Computed values

compound	symmetry	system	method	remark	result
Mg8O7(O2)	R-3m	-	r2SCAN	-	D_calc 3.47 g/cm3; crystal binding energy relative to isolated atoms 4.95 eV per atom
Sr4GaSb	Pnma	(1 0 2) face	r2SCAN+rVV10	-	specific surface energy 0.61 J/m²
ordered AgInSe0.5S1.5	C2	-	r2SCAN+rVV10	-	ΔEf -0.54 eV per atom
TiCoAs	Pnma	-	r2SCAN	-	ΔEf -0.77 eV per atom
α-Mg3Bi2	P-3m1	(0001) surface	r2SCAN	-	specific surface energy 0.33 J/m²
Sr2MgTeO6	I4/m	-	r2SCAN+rVV10	-	volume per atom 12.3 Å3/atom
Nd5Ni6In11	Cmmm	-	r2SCAN	-	volume per atom 21.2 Å3/atom
ScNiRu	Imma	(1 1 0) face, nonmagnetic calculation	r2SCAN	-	E_vac − EF 3.81 eV
Ta2Mo	I4/mmm	-	r2SCAN	-	shear modulus G 58 GPa; modulus of elasticity 159 GPa
PtGa3(NO2)4(NO3)16	C2	-	r2SCAN+rVV10	the magnetic order is undecided	largest atomic magnetic moment 1.60 Bohr magnetons; saturation magnetic polarisation Js 0.04 T; E(lowest non-FM order) − E(FM) 0.0 meV per magnetic atom
LaMgPd	P-62m	(10-10) face	PBEsol	-	specific surface energy 1.04 J/m²
Li3Ca2	R-3m	-	r2SCAN	-	bulk modulus B0 15 GPa
SrIr2Ge2	I4/mmm	(1 0 3) face	PBEsol	-	specific surface energy 1.28 J/m²
Mg3MoO6	R-3	(12-32) surface	r2SCAN	perhaps lowered by a distortion	specific surface energy 1.04 J/m²
Hf2N	P4_2/mnm	(1 1 1) face	the study of adsorption in HSE06 (starting from r2SCAN's structures)	-	DFT-HSE06 adsorption energy of atomic hydrogen -1.31 eV
GdFe2Ge2	I4/mmm	-	r2SCAN	-	bulk modulus B0 112 GPa